LMBJ run on MgLiCuSnSTe3 in P1 (remark: doubtful) finished: hole eff. mass (directional harmonic avg.) = 0.634 m₀
HSE run on beta-TaNO, 10 GPa (remark: doubtful) finished: hole eff. mass (directional harmonic avg.) = 1.242 m₀
TASK run on PbBaSeTe in No. 160 finished: hole eff. mass (directional harmonic avg.) = 0.555 m₀
rVV10 run on C6H7FO3 in No. 1, 2 GPa finished: hole eff. mass (directional harmonic avg.) = 4.993 m₀
AM05 run on Sc2GeO5 in C2/c (remark: doubtful) finished: hole eff. mass (directional harmonic avg.) = 2.768 m₀
GLLB-SC run on SnO in Cmce, at 6 GPa finished: hole eff. mass (directional harmonic avg.) = 0.872 m₀
TASK run on ZnNa2SiSe4 in No. 82, 6 GPa finished: hole eff. mass (directional harmonic avg.) = 0.589 m₀
PBEsol+D3(BJ) run on Ca3SiN3 in No. 148 finished: hole eff. mass (directional harmonic avg.) = 0.982 m₀
r²SCAN run on Zn3CdSiO6 in No. 160 finished: hole eff. mass (directional harmonic avg.) = 0.715 m₀
GGA-PBEsol run on ordered AgAl0.5Ga0.5S2 in No. 82 finished: hole eff. mass (directional harmonic avg.) = 0.525 m₀
GGA-PBEsol run on ordered Mg0.25Cd0.25Zn0.25Hg0.25Te in No. 25, uniaxial strain ε = -2% along [010] finished: hole eff. mass (directional harmonic avg.) = 0.170 m₀, energy difference ΔE with respect to the unstrained lattice = 1.883 meV per atom, longitudinal stress in uniaxial tension (+) or compression (−) = -0.904 GPa
GGA-PBEsol run on ordered Ga0.6Al0.4P0.8Sb0.2 in No. 44 (remark: doubtful) finished: hole eff. mass (directional harmonic avg.) = 0.368 m₀
rVV10 run on C4H12F2CuN20 in No. 104 (remark: doubtful) finished: hole eff. mass (directional harmonic avg.) = 7.923 m₀
r²SCAN run on Pb2Mg2SSe3 in P4mm, at 3 GPa finished: hole eff. mass (directional harmonic avg.) = 0.320 m₀
DFT-LDA run on CsRbNaYCl6 in F-43m, -2.4% biaxial strain in the (001) plane, other dimensions held (remark: doubtful) finished: hole eff. mass (directional harmonic avg.) = 1.535 m₀
GGA-PBEsol run on zinc lead oxide ZnPb3O4 in No. 38 finished: hole eff. mass (directional harmonic avg.) = 1.744 m₀, median optical transition energy = 4.248 eV
r²SCAN run on magnesium lanthanum tantalum oxide Mg2LaTaO6 in No. 148 (remark: doubtful) finished: hole eff. mass (directional harmonic avg.) = 2.716 m₀
GGA-PBEsol run on Ca2Ti2SnO8 in C2/m finished: hole eff. mass (directional harmonic avg.) = 2.433 m₀, shear modulus (VRH average) = 43.32 GPa, Young's modulus E in the Hill approximation = 116.9 GPa, ν (Hill average) = 0.349, longitudinal sound speed in the polycrystalline material = 6.646 km s⁻¹
GGA-PBEsol run on lithium cadmium nitride Li4CdN2 in No. 12, ε_biax = +2.4% in the (0001) plane, all other strains zero finished: hole eff. mass (directional harmonic avg.) = 1.158 m₀, median optical transition energy = 3.664 eV, energy difference ΔE with respect to the unstrained lattice = 4.585 meV per atom, mean in-plane stress σ_∥ (positive = tensile) = 3.100 GPa
optB88-vdW run on mercury(I) azide (HgN3) in No. 14, 1.5 GPa finished: hole eff. mass (directional harmonic avg.) = 0.735 m₀
SCAN run on HgAgSI in No. 51, under biaxial strain of +0.8% in the (001) plane finished: hole eff. mass (directional harmonic avg.) = 1.363 m₀, mean in-plane stress σ_∥ (positive = tensile) = 0.318 GPa
mBJ run on Li2ScAlO4 in R-3m finished: hole eff. mass (directional harmonic avg.) = 1.397 m₀
DFT-LDA run on PtSrTeO6 in No. 149 finished: hole eff. mass (directional harmonic avg.) = 2.549 m₀
optB86b-vdW run on LaRhH6 in R-3m finished: hole eff. mass (directional harmonic avg.) = 0.427 m₀